HISS run on rhombohedral Zr6InC in R-3, N-on-C substitution (NC), 1/4 substitution finished: density of states within about 0.4 eV of the Fermi level = 0.579 states/eV per atom
DFT-PBEsol run on monoclinic InB4Sb5 in Cm, neutral vacancy on the Sb sublattice (VSb) (next to 2 B), 30 atoms per supercell finished: density of states within about 0.4 eV of the Fermi level = 0.139 states/eV per atom
r2SCAN+SOC run on orthorhombic ordered Zr0.4Ti0.6N in Immm, neutral vacancy on the Ti sublattice (VTi) (site 1 of 2), 50 atoms per supercell finished: density of states within about 0.4 eV of the Fermi level = 0.378 states/eV per atom
r2SCAN+SOC run on VCoNi3Si7 in Amm2 finished: density of states within about 0.4 eV of the Fermi level = 0.343 states/eV per atom
vdW-DF-cx run on tetragonal monostrontium ruthenate in I4/mcm, Ir-on-Ru substitution (IrRu), 1/8 substitution finished: density of states within about 0.4 eV of the Fermi level = 0.597 states/eV per atom, spin polarisation near the Fermi level = -14.98 %, net spin moment of the cell = 11.77 μB, largest spin moment on one atom = 1.119 μB
r2SCAN+SOC run on monoclinic YScSi3Ge3 in C2/m finished: density of states within about 0.4 eV of the Fermi level = 0.334 states/eV per atom
r2SCAN+rVV10 run on trigonal AcCoOsO6 in P312 finished: density of states within about 0.4 eV of the Fermi level = 0.299 states/eV per atom, spin polarisation near the Fermi level = 97.45 %, largest spin moment on one atom = 1.126 μB
MS-PBEl run on cubic TiCr2 in Fd-3m, Fe-on-Ti substitution (FeTi), 1/8 substitution finished: density of states within about 0.4 eV of the Fermi level = 0.736 states/eV per atom, spin polarisation near the Fermi level = 15.09 %, net spin moment of the cell = 3.508 μB, largest spin moment on one atom = 2.806 μB
rVV10 run on hexagonal WTiMo2Te8 in P-6m2, neutral W-on-Mo antisite (WMo), 48 atoms per supercell finished: density of states within about 0.4 eV of the Fermi level = 0.316 states/eV per atom
HSEsol run on tetragonal PdRhNi2AsP in P4mm finished: density of states within about 0.4 eV of the Fermi level = 0.309 states/eV per atom, energy of mixing from Rh2Ni2AsP and Pd2Ni2AsP in the P4mm structure = 5.928 meV/atom
DFT-PBEsol run on tetragonal Ta4Ir5Zn in P4/mmm, neutral Zn-on-Ta antisite (ZnTa) (site 2 of 2), 40 atoms per supercell finished: density of states within about 0.4 eV of the Fermi level = 0.642 states/eV per atom
DFT-PBEsol run on cubic Cr6GaGe in Pm-3, Zn-on-Ga substitution (ZnGa), 1/4 substitution finished: density of states within about 0.4 eV of the Fermi level = 0.702 states/eV per atom